Crystal & Case & Functional & ∫(ρ↑ − ρ↓) dV over the atom's Voronoi cell [electrons] & Atomic s spin population ρ_s (PAW sphere) [electrons] & p-projected spin magnetization within the atom's PAW sphere [electrons] & d-projected spin magnetization within the atom's PAW sphere [electrons] \\
\hline
c-Si & complex of a Sn substitutional and the Fe interstitial (Sn_Si–Fe_i), charge +1, spin 3/2, about C2v symmetry, nucleus: Si with 4 Si at 2.35 to 2.39 Å and 1 Fe at 2.79 Å, 2.79 Å from the atom with the most spin & HSE06 hybrid DFT & -0.020 & 0.001 & -0.012 & 0.002 \\